Computed values

a rocksalt SrO/BaO (111) superlattice (1/1 cation-plane stacking, zero stress, R-3m symmetry) was studied in HSE06 on r²SCAN+rVV10 geometries (remark: not checked against measurements), where its calculated energy gap equals 4.0 eV.

Ce-doped polar orthorhombic ZrO2 (Pca2₁) with Ce on 6.25% of cation sites (ε = -1% (biaxial), (111) film, Zr30Ce2O64 SQS supercell, uniform P reversal along the tetragonal-mediated path) was studied in HSE06 on r²SCAN+rVV10 geometries, where its calculated energy gap (at the transition state) equals 4.2 eV.

Within HSE06 on r²SCAN+rVV10 geometries, zinc-doped tetragonal HfO2 (space group P42/nmc) with Zn on 9.38% of its cation sites and compensating vacancies on 4.69% of its O sites (no applied stress, one SQS realization with cell contents Hf29Zn3O61) (remark: not checked against measurements; the tetragonal cell is distorted, and is tetragonal only on average) is found to have a calculated energy gap (counting any defect levels) of 5.8 eV.

a 5-layer stack of WS2 in AbA BcB CbC BaB AbA stacking (site letters run upward through the stack, cations lowercase and anions uppercase) was studied in HSE06 on r²SCAN+rVV10 geometries (remark: not checked against measurements), where its calculated energy gap equals 1.7 eV.

Within HSE06 on r²SCAN+rVV10 geometries, polar o-ZrO2 with 6.25% of the cations replaced by Sc and 1.56% of the O sites left vacant as compensation (on a (111) polar-phase template at -1% epitaxial strain, in its own energetically favored orientation, one Zr30Sc2O63 quasirandom configuration) (remark: not checked against measurements) is found to have a calculated energy gap (counting any defect levels) of 4.9 eV.

Within optB86b-vdW, a 5-layer stack of MoS2 in AbA BcB CbC BcB CaC stacking (site letters run upward through the stack, cations lowercase and anions uppercase) (remark: not checked against measurements) is found to have a calculated energy gap of 1.0 eV.

antipolar Pbca-Hf0.5Zr0.5O2 with 6.25% of the host cations replaced by boron and 1.56% of the oxygen sites left vacant to compensate (no applied stress, one SQS realization with cell contents Hf15Zr15B2O63) was studied in r²SCAN (remark: not checked against measurements), where its calculated energy gap (counting any defect levels) equals 4.2 eV.

monoclinic P21/c ZrO2 with 12.5% cation-site Gd doping and 3.12% of O sites vacant for charge compensation (on a (001) polar-phase template at 0% epitaxial strain, in its own energetically favored orientation, one Zr28Gd4O62 quasirandom configuration) was studied in HSE06 on r²SCAN+rVV10 geometries (remark: not checked against measurements; 4f levels left out), where its calculated energy gap (counting any defect levels) equals 5.1 eV.

polar orthorhombic (space group No. 29) Hf0.5Zr0.5O2 co-substituted with La (6.25% of cation sites) and Ti (3.12% of cation sites) plus compensating O-site vacancies (1.56% of O sites) (zero pressure, single Zr15Hf14La2TiO63 SQS realization, uniform (no nucleation or domain walls) switching through the tetragonal phase) was studied in HSE06 on r²SCAN+rVV10 geometries, where its calculated energy gap (at the transition state) equals 4.8 eV.

Within DFT-LDA, magnesium-doped tetragonal Hf0.5Zr0.5O2 (space group P42/nmc) with Mg on 3.12% of its cation sites and compensating vacancies on 1.56% of its O sites (on a (111) polar-phase template at +1% epitaxial strain, in its own energetically favored orientation, one Zr16Hf15MgO63 quasirandom configuration) (remark: not checked against measurements; the tetragonal cell is distorted, and is tetragonal only on average) is found to have a calculated energy gap (counting any defect levels) of 4.1 eV.

Within HSE06 on r²SCAN+rVV10 geometries, the (31-40)-oriented 180° domain wall in ZnS with the wurtzite structure (IDB* structure, kink-kink separation 3.5 cells, kink-mediated wall motion using the existing kinks) (remark: not checked against measurements; small changes of the gap are unreliable) is found to have a calculated energy gap (of a single domain, on the supercell's k-mesh) of 3.4 eV, a calculated energy gap (with the walls, on the supercell's k-mesh) of 3.4 eV, a VBM shift relative to a single domain of 0.00 eV and a conduction band edge relative to a single domain's of 0.03 eV.

Within DFT-LDA, a perovskite superlattice with SrTiO3 and SrZrO3 layered parallel to the (110) plane (alternating 1 and 1 cation planes, zero stress, space group P21) (remark: not checked against measurements) is found to have a calculated energy gap of 2.9 eV.

orthorhombic (oIII, Pca2_1) Hf0.5Zr0.5O2 with 1.56% of its oxygen sites left vacant without charge compensation (on a (001) polar-phase template at -2% epitaxial strain, in its own energetically favored orientation, one Hf16Zr16O63 quasirandom configuration) was studied in GGA-PBEsol (remark: not checked against measurements), where its calculated energy gap (counting any defect levels) equals 1.4 eV.

barium-doped tetragonal ZrO2 (space group P42/nmc) with Ba on 3.12% of its cation sites and compensating vacancies on 1.56% of its O sites (on a (001) polar-phase template at -3% epitaxial strain, in its own energetically favored orientation, one Zr31BaO63 quasirandom configuration) was studied in HSE06 on r²SCAN+rVV10 geometries (remark: not checked against measurements), where its calculated energy gap (counting any defect levels) equals 5.5 eV.

Within HSE06 on r²SCAN+rVV10 geometries, orthorhombic (oIII, Pca2_1) ZrO2 with 1.56% of its oxygen sites left vacant without charge compensation ((001) film, biaxial misfit strain -2%, Zr32O63 computational cell) (remark: not checked against measurements) is found to have a calculated energy gap (counting any defect levels) of 2.4 eV.

Within HSE06 on r²SCAN+rVV10 geometries, layered hexagonal (held flat) AlN with B on 25% of the cation sites, with the dopants filling adjacent basal planes in turn (stress-free, Al36B12N48 cell) (remark: this method missed its lab check) is found to have a calculated energy gap (counting any defect levels) of 4.2 eV.

layered hexagonal (held flat) AlN with Mg on 16.7% of the cation sites and Ti on 16.7% of the cation sites (stress-free, one quasi-random Al32Mg8Ti8N48 cell) was studied in r²SCAN+rVV10 (remark: the same calculation in HSE06 missed its lab check), where its calculated energy gap (counting any defect levels) equals 0.8 eV.

Within r²SCAN, monoclinic (P21/c) HfO2 with Al on 12.5% of the cation sites, Ge on 6.25% of the cation sites and compensating vacancies on 3.12% of the O sites (stress-free, one quasi-random Hf26Al4Ge2O62 cell) (remark: not checked against measurements) is found to have a calculated energy gap (counting any defect levels) of 4.0 eV.

the (11-20)-oriented 180° domain wall in InN with the wurtzite structure (armchair IDB, ε11 = ε22 = -2% (3 = polar axis)) was studied in r²SCAN+rVV10 (remark: not checked against measurements; one structure has almost no gap; small changes of the gap are unreliable), where its calculated energy gap (of a single domain, on the supercell's k-mesh) equals 0.0 eV, its calculated energy gap (with the walls, on the supercell's k-mesh) equals 0.1 eV, its VBM shift relative to a single domain equals 0.00 eV and its conduction band edge relative to a single domain's equals 0.06 eV.

the 180° DW on (110) in o-ZrO2 (Pca21) (a twin that exchanges a and b, by the operation (b,-a,-c)) was studied in HSE06 on r²SCAN+rVV10 geometries (remark: not checked against measurements), where its calculated energy gap (of a single domain, on the supercell's k-mesh) equals 5.6 eV, its calculated energy gap (with the walls, on the supercell's k-mesh) equals 5.5 eV, its VBM shift relative to a single domain equals 0.03 eV and its conduction band edge relative to a single domain's equals -0.08 eV.

tetragonal (P42/nmc) HfO2 with Te on 6.25% of the cation sites (stress-free, one quasi-random Hf30Te2O64 cell) was studied in HSE (remark: not checked against measurements; the tetragonal cell is distorted, and is tetragonal only on average), where its calculated energy gap (counting any defect levels) equals 5.0 eV.

a 3-layer H-MoTe2 slab in the AbA/BaB/AbA configuration (site letters run upward through the stack, cations lowercase and anions uppercase) was studied in rev-vdW-DF2 with spin-orbit coupling (remark: not checked against measurements), where its calculated energy gap equals 0.8 eV.

the monoclinic polymorph of HfO2 (space group P21/c) (on a (001) polar-phase template at +3% epitaxial strain, each phase in its own minimum-energy orientation) was studied in HSE06 on r²SCAN+rVV10 geometries (remark: not checked against measurements), where its calculated energy gap equals 5.7 eV.

Within HSE06 on r²SCAN+rVV10 geometries, perovskite-type SrTiO3 in which hafnium replaces 1 of the titanium atoms in 4 formula units (coherent (001) epilayer on SrVO3 substrate, SG P4) (remark: not checked against measurements; for one orientation of the dopants) is found to have a calculated energy gap of 3.8 eV.